First-principles data

With DFT-PBEsol, we obtain for Pb7SnS8 (Fm-3m) a longitudinal speed of sound in a polycrystal of 3.722 km/s, a transverse speed of sound in a polycrystal of 2.086 km/s and an elastic Debye temperature of 235.3 K.
With DFT-r2SCAN, we obtain for Ge6SiC (P3m1) (-3.6% biaxial strain in the (0001) plane) a lattice constant a of 3.676 Å, a lattice constant c of 12.71 Å, a density of 5.311 g/cm³, a mean distance to the nearest neighbour of 2.227 Å, a shortest distance from C to its first shell of neighbours of 1.988 Å and a longest distance from C to its first shell of neighbours of 1.988 Å.
Calculations on SrNi4O8 (R-3m) with DFT-PBEsol yield a formation energy of -1.22 eV per atom.
With DFT-HSE06, we obtain for Rb2InGaAs2O (Cm) (at 1 GPa) a computed smallest direct gap of 1.753 eV.
With PET-OMAD-S (machine-learned potential), we obtain for Ca4Cu8GaGeAs6 (I-42m) a formation energy of -0.52 eV per atom.
Calculations on ordered Ba0.25Ca0.75O (Pm-3m) (on the lattice of SrCa3O4) with PBEsol+D3 yield a shear modulus (Hill average) of 73.01 GPa, a Young's modulus (Hill average) of 188.2 GPa, an elastic constant C11 of 305.9 GPa, an elastic constant C12 of 70.33 GPa and an elastic constant C44 of 52.47 GPa.
With DFT-PBEsol, we obtain for ordered Ga0.8Al0.2Sb0.4As0.6 (Imm2) a formation energy of -0.22 eV per atom.
Calculations on Sc3Ga (Pm-3m) with DFT-r2SCAN yield a volume of 21.0 Å³ per atom.